{"formula": "InGaZnO4 quenched into the amorphous state at 3 K ps⁻¹", "case": "In atom (bonded to 5 O at 2.10 to 2.25 Å), defect-free, quenched sample 6", "xc": "LAK on r2SCAN geometries", "remark": "such values missed their lab check, which had only other elements; a learned potential made the glass", "quadrupole coupling C_Q of ¹¹⁵In [MHz]": -227}
{"formula": "monolayer h-BN", "case": "reaction H2O → OH* + H* (dissociative adsorption), 1.35 nm² cell", "xc": "transition-state theory on RPBE//r2SCAN+rVV10", "remark": "r2SCAN+rVV10 missed its lab check on barriers", "log10 of the rate of crossing the barrier in s⁻¹ (from the gas at 1 Torr, per free site, 100 °C)": -21.0, "log10 of the rate of crossing the barrier in s⁻¹ (from the gas at 1 Torr, per free site, 200 °C)": -16.2, "log10 of the rate of crossing the barrier in s⁻¹ (from the gas at 1 Torr, per free site, 300 °C)": -13.1, "log10 of the rate of crossing the barrier in s⁻¹ (from the gas at 1 Torr, per free site, 400 °C)": -10.9}
{"formula": "Zr_Mg + V_Mg co-doped rocksalt MgO (2 and 2 per 16 f.u.)", "case": "lowest arrangement found, stress-free, space group C2/m, pseudocubic axes a ≤ b ≤ c", "xc": "r2SCAN+rVV10", "remark": "this method missed its lab check", "soft-mode frequency along a [cm-1]": 384, "soft-mode frequency along b [cm-1]": 240, "soft-mode frequency along c [cm-1]": 240, "soft-mode share of the ionic permittivity along a": 0.15, "soft-mode share of the ionic permittivity along b": 0.24, "soft-mode share of the ionic permittivity along c": 0.24}
{"formula": "amorphous Ga-Zn mixed oxide with a molar Ga-to-Zn ratio of 1:2", "case": "O atom (bonded to 1 Ga and 3 Zn at 1.89 to 2.11 Å), defect-free, quenched sample 6", "xc": "r2SCAN with semicore states", "remark": "such values missed their lab check; a learned potential made the glass", "quadrupole coupling C_Q of ¹⁷O [MHz]": -2.35}
{"formula": "dissociation step *CCC → *C2 + *C on the (110) facet of RuAl terminated by both Al and Ru", "xc": "optB88-vdW//rev-vdW-DF2", "remark": "not checked against measurements", "reaction energy (each species adsorbed separately) [eV]": -0.32}
{"formula": "gas-phase silylation MnCp2 + SiH4 → Mn(SiH3)Cp + CpH", "xc": "ωB97X-D3(BJ)", "remark": "a ground state's spin is unsure", "activation entropy at 298 K and 1 bar (from separated reactants, sextet path) [J/(mol K)]": -124.0, "zero-point contribution to the activation enthalpy (from separated reactants, sextet path) [kJ/mol]": -4.1}
{"formula": "Si–O cleavage reaction Si(CH3)(OH)2–OSi(OH)3 + HF2⁻ + NH4⁺ in water (cluster model of low-κ OSG)", "case": "3 further explicit waters, etchant at 1 mol/L, its parts already together, associative path", "xc": "ωB97M-V/SMD//B3LYP-D4", "remark": "this method missed its lab check", "electronic energy of the third intermediate relative to the separated reactants (adduct) [kJ/mol]": -38.9, "electronic energy of the fourth transition state relative to the separated reactants (Si-O breaks) [kJ/mol]": -37.8, "electronic energy of the product complex relative to the separated reactants [kJ/mol]": -65.4}
{"formula": "polar orthorhombic (Pca21) HfO2 with Si on 3.12% of the cation sites and Sn on 3.12% of the cation sites", "case": "stress-free, one quasi-random Hf30SiSnO64 cell, uniform polarization reversal with oxygen crossing the cation planes, through Pbcm", "xc": "DFT (PBEsol)", "remark": "not checked against measurements", "switching barrier [meV per formula unit]": 176.0, "energy of the reversed state relative to the start, with the dopants left in place [meV per formula unit]": 1.7, "spontaneous polarization (half the charge switched along c) [μC/cm²]": 74.0}
{"formula": "amorphous In-Ga-Zn oxide (In:Ga:Zn = 2:1:2)", "case": "Zn atom (bonded to 5 O; to 4 O without the defect; 2.71 Å from the defect) at an O vacancy holding one H (charge -1; as H on metal; the missing O was bonded to 2 In and 2 Zn; nearest metals In at 2.0 Å, Zn at 2.0 Å, In at 2.1 Å, Zn at 2.3 Å and Ga at 3.4 Å)", "xc": "r2SCAN meta-GGA", "remark": "such values missed their lab check; a learned potential made the glass; it may ionize in a larger cell; metals trap two of the electrons, and in HSE06 such forms are almost never as stable as charge +1", "quadrupole coupling C_Q of ⁶⁷Zn [MHz]": 11.4, "field-gradient asymmetry η": 0.55}
{"formula": "hafnon (HfSiO4)", "case": "aluminum replacing silicon paired with an oxygen-site vacancy, charge +1", "xc": "r2SCAN meta-GGA", "remark": "such values missed their lab check, which had only other elements; the frozen core may make Hf's shifts 10 to 20% too large", "initial-state Hf 4f binding-energy shift from the perfect crystal (one atom 2.8 Å from the defect's centre) [eV]": 0.34, "initial-state Hf 4f binding-energy shift from the perfect crystal (one atom 3.3 Å from the defect's centre) [eV]": 0.07, "initial-state Hf 4f binding-energy shift from the perfect crystal (one atom 3.5 Å from the defect's centre) [eV]": 0.59}
{"formula": "gaseous CoCp(CNMe)", "case": "name: (cyclopentadienyl)(methyl isocyanide)cobalt", "xc": "binary-encounter-Bethe (BEB) theory on G0W0 levels//ωB97X-D3(BJ)", "remark": "not checked against measurements", "total electron-impact ionization cross section at 50 eV [Å²]": 22.5, "total electron-impact ionization cross section at 70 eV [Å²]": 24.1, "total electron-impact ionization cross section at 100 eV [Å²]": 23.9, "total electron-impact ionization cross section at 200 eV [Å²]": 19.8, "total electron-impact ionization cross section at 500 eV [Å²]": 12.2, "total electron-impact ionization cross section at 1000 eV [Å²]": 7.56}
{"formula": "substitutionally Nb-doped MgZnO2 (Pmc21), Nb_Zn on 3.12% of the Zn sites, 6.6×10²⁰ cm⁻³", "case": "ordered alloy, periodic array of neutral dopants, at the undoped r2SCAN lattice, no spin-orbit coupling", "xc": "LAK on r2SCAN geometries", "remark": "the same calculation in HSE06 missed its lab check", "rise of the absorption edge (undoped host with as many electrons in rigid bands) [eV]": 0.746, "optical effective mass (undoped host with as many electrons in rigid bands) [m_e]": 0.441, "unscreened plasma energy (undoped host with as many electrons in rigid bands) [eV]": 1.44}
{"formula": "initially bare Nb(110), after adsorbing 4.3 F per nm²", "case": "0.92 nm² cell", "xc": "rev-vdW-DF2//r2SCAN+rVV10", "remark": "r2SCAN+rVV10 missed its lab check on level shifts", "work function [eV]": 4.60, "change in work function from the unmodified surface [eV]": -0.12}
{"formula": "interstitial H in amorphous In-Si oxide (In:Si = 14:1)", "case": "152-atom sample no. 4", "xc": "HISS + transition-state theory with r2SCAN prefactors", "remark": "a learned potential made the glass; the activation energy is too high, to judge by measurements on In-Ga-Zn oxides", "log10 of the defect's diffusivity in cm²/s (charge +1, at 100 °C)": -16.2, "log10 of the defect's diffusivity in cm²/s (charge +1, at 200 °C)": -13.1, "log10 of the defect's diffusivity in cm²/s (charge +1, at 300 °C)": -11.0, "log10 of the defect's diffusivity in cm²/s (charge +1, at 400 °C)": -9.5}
{"formula": "rhombohedral Bi2Te3", "sg": "R-3m", "case": "beryllium replacing bismuth", "xc": "DD-RSH-CAM + a hydrogenic model with r2SCAN's band mass", "remark": "spin-orbit coupling matters here, and is left out; this method missed its lab check", "transition level above valence band (0/-1) [eV]": 0.00, "transition level below conduction band (0/-1) [eV]": 0.70}
{"formula": "Ge", "case": "tantalum at a substitutional site, charge +1, Ta relaxed off the site, like an interstitial beside a vacancy, no free-carrier scattering, 1e20 defects/cm³", "xc": "PBEsol (partly with r2SCAN force constants) + T-matrix and Boltzmann transport", "remark": "the same calculation in r2SCAN missed its lab check on dopants that give free carriers; from a small supercell, whose images affect the defect strongly; the host's gap nearly or wholly closes in this functional; the force constants are rough; sensitive to a small gap between the defect's levels", "lattice thermal conductivity at 300 K (with only the defect's mass change) [W/(m K)]": 35.6, "lattice thermal conductivity at 300 K (with only the defect's force-constant change) [W/(m K)]": 20.2}
{"formula": "the aqueous cleavage of the Si-H bond of SiH2(GeH3)-H (a cluster model of SiGe) by F⁻ with NH4⁺", "case": "3 further explicit waters, etchant at 1 mol/L, its parts already together, associative path", "xc": "ωB97M-V/SMD//B3LYP-D4", "remark": "this method missed its lab check", "Gibbs energy barrier at 25 °C (largest rise from the reactants or any minimum reached first) [kJ/mol]": 95.0, "log10 of the Eyring rate per bond in s⁻¹ (25 °C, 1 mol/L of preassociated etchant)": -3.8}
{"formula": "α-quartz SiO2(0001) with 9.7 geminal silanols per nm², then modified (added HCl: 4.2 per nm²)", "case": "recoil ejection of HCl from the surface, kick along the outward normal to the group HCl as a whole, which has no covalent bonds to the surface and whose H lies 0.93 Å below the highest atom, 1.44 nm² cell at 0 K", "xc": "HSE06 on r2SCAN geometries", "remark": "not checked against measurements", "frozen-atom removal energy (to take neutral HCl far away with every atom frozen) [eV]": 0.21}
{"formula": "layered hexagonal phase of GaN with a gadolinium cation fraction of 33.3%, constrained to stay flat", "case": "clamped to the wurtzite phase's (0001) plane at +2% biaxial strain, one quasi-random Ga32Gd16N48 cell", "xc": "DFT-LDA", "remark": "not checked against measurements", "energy relative to the wurtzite film [meV per formula unit]": 273.0}
{"formula": "unsupported 12-cation-layer (011) slab cleaved from ferroelectric o-Hf0.5Zr0.5O2 (Pca21)", "case": "polar axis c, Hf and Zr in alternate planes, 1×2 cell, with 1 × (O²⁻ added on the positive face and O²⁻ taken off on the negative face) per 75 Å² cell", "xc": "PBEsol on r2SCAN+rVV10 geometries", "remark": "not checked against measurements; the bare film is only metastable", "energy change from the bare film (per pair of charges put on the faces, negative if favorable) [eV]": -3.367}
{"formula": "amorphous phase of Ru48Al12N40", "case": "melt-quenched", "xc": "DFT (PBEsol)", "remark": "some light atoms bonded to each other; not fully relaxed; a learned potential made the glass", "typical distance from Al to the nearest Al [Å]": 3.03, "typical distance from Al to the nearest N [Å]": 1.87, "typical distance from Al to the nearest Ru [Å]": 2.65, "typical distance from N to the nearest N [Å]": 2.72, "typical distance from N to the nearest Ru [Å]": 1.95, "typical distance from Ru to the nearest Ru [Å]": 2.59}
{"formula": "cubic GaP", "sg": "F-43m", "case": "S substituting for P at the P core of a 30° Shockley partial, Burgers vector 1/6⟨112⟩, line along ⟨110⟩, glide plane (111), core structure: glide set, with its core atoms paired along the line, one defect per 15.4 Å of line", "xc": "r2SCAN meta-GGA", "distance from S to its nearest atom (at the core, charge -1) [Å]": 2.31, "Löwdin charge of S (at the core, charge -1) [e]": -0.21, "distance of its best site from the core's centre (charge -1) [Å]": 0.8, "excess Voronoi volume of its best site in the clean core (charge -1) [%]": 1.3}
{"formula": "near-interface V_Ga at HfO2/GaN(0001)", "case": "6.1 Å into the GaN from interface 1, the Ga face, (0001), of GaN against HfO2, at a site bonded to 4 N", "xc": "HSE06 hybrid DFT", "remark": "one site in one model; this method missed its lab check", "isotropic N-14 hyperfine coupling of the atom with the most spin (charge state -1) [MHz]": 18.5}
{"formula": "diffusion of the interstitial C along the coincidence interface of Si-terminated NiSi2(111) with Ti-terminated TiN(111)", "case": "matched at 7:12 surface cells, rotated by 10.9°, TiN strained by -2.8% and -2.8%", "xc": "r2SCAN meta-GGA", "remark": "this method missed its lab check; an idealized interface", "migration barrier (along [-101]) [eV]": 0.97, "migration barrier (along [1-21]) [eV]": 0.97, "migration barrier in the easiest direction minus the bulk's [eV]": 0.40, "migration barrier in the easiest direction minus the bulk's, plus the segregation energy [eV]": -1.99}
{"formula": "hexagonal La2O3", "sg": "P-3m1", "case": "carbon replacing lanthanum, net spin 1 μB at charge -4 and 0 μB at charge -5", "xc": "DD-r2SCAN", "remark": "the same atoms are lower as another defect; an unsure charge correction; such values missed their lab check", "vertical emission energy if radiative (electron capture at charge -4) [eV]": 0.10, "vertical photoionization energy (electron release from charge -5) [eV]": 2.16}
{"formula": "amorphous In-Ga-Zn oxide (In:Ga:Zn = 4:2:3)", "case": "nearest metal to an H on metal at interstitial H (charge -1)", "xc": "HSE06 ΔSCF on r2SCAN geometries", "remark": "not checked against measurements; a learned potential made the glass; some sites include a lasting rearrangement of the glass; most sites probably have a lower form", "scatter (1σ) of the core-level Zn 2p binding-energy shift (over 8 sites where that is Zn) [eV]": 0.19}
{"formula": "amorphous Ga-Zn mixed oxide with a molar Ga-to-Zn ratio of 1:1", "case": "Ga atom (with a share of the trapped electrons; neighbours O at 1.91, 1.92 and 2.05 Å; nearest metal Zn at 2.42 Å; 4.29 Å from the defect) at interstitial H (charge -1; as a hydroxyl; nearest metals Zn at 2.4 Å, Zn at 2.5 Å, Ga at 2.6 Å, Ga at 2.7 Å and Zn at 2.7 Å)", "xc": "r2SCAN meta-GGA", "remark": "such values missed their lab check; a learned potential made the glass; metals trap two of the electrons; includes a lasting rearrangement of the glass", "quadrupole coupling C_Q of ⁷¹Ga [MHz]": -24.6, "field-gradient asymmetry η": 0.67}
{"formula": "cubic RuSi", "sg": "Pm-3m", "case": "tantalum replacing ruthenium, rich limits set by the pure elements or spontaneous vacancies, ignoring other compounds", "xc": "optB86b-vdW on r2SCAN geometries", "remark": "not checked against measurements", "solution energy (Ru-rich, Ta from bulk Ta) [eV]": 1.13, "solution energy (Si-rich, Ta from bulk Ta) [eV]": 0.52}
{"formula": "monoclinic ZrO2", "sg": "P21/c", "case": "C on O's site next to Sc on Zr's site, charge 0, spin 1/2, on the O site with 3 Zr at a mean 2.09 Å, about C1 symmetry, nucleus: O with 4 Zr at 2.12 to 2.30 Å, 2.64 Å from the atom with the most spin", "xc": "r2SCAN on HSE06 geometries", "remark": "this charge is never the stable one; in a test radical the isotropic part was over 25% off the all-electron value", "isotropic ¹⁷O hyperfine coupling a [MHz]": -21.7, "axial ¹⁷O hyperfine coupling b (A∥ = a + 2b) [MHz]": -5.15}
{"formula": "MgZn7Se8", "sg": "F-43m", "case": "Pb on Zn's site, an ordered alloy, on the 4b site with 4 Se neighbours at a mean 2.47 Å", "xc": "r2SCAN meta-GGA", "distance from the Pb atom to its nearest neighbour, Se (charge +2) [Å]": 2.66, "displacement of the Pb atom from the lattice site (charge +2) [Å]": 0.05}
{"formula": "dimer-reconstructed Si(100)-(2×1) surface with each dimer atom capped by one Cl", "case": "etch step (*O)2(*SiCl)SiCl + Cl(g) → (*O)2SiCl2 + *SiCl• (Cl• breaking the Si-Si dimer bond; O inserted in two of its back bonds), 1.18 nm² cell", "xc": "r2SCAN+rVV10", "remark": "without the halogen atom's spin-orbit coupling", "zero-point correction to the transition-state energy (relative to the separated reactants) [eV]": -0.01, "zero-point correction to the adsorption energy before reaction [eV]": 0.01}
{"formula": "α-Al2O3", "sg": "R-3c", "case": "Si on Al's site next to Zn on Al's site, charge +1, spin 1/2, about C1 symmetry, nucleus: O with 3 Al at 1.84 to 1.95 Å and 1 Zn at 1.92 Å, 2.7 Å from the atom with the most spin", "xc": "HSE06 hybrid DFT", "principal ¹⁷O hyperfine value (smallest in size) [MHz]": 3.69, "principal ¹⁷O hyperfine value (middle in size) [MHz]": 3.85, "principal ¹⁷O hyperfine value (largest in size) [MHz]": -78.8, "core-polarization part of the isotropic ¹⁷O hyperfine coupling [MHz]": 22.9}